Simulation summary

Formula; Space group; Case; Method; net spin moment [μ_B/atom]
monoclinic Fe₁₀CoPd; #12; uniaxial strain ∥ [010]: +1%; DFT-HSE06; 2.60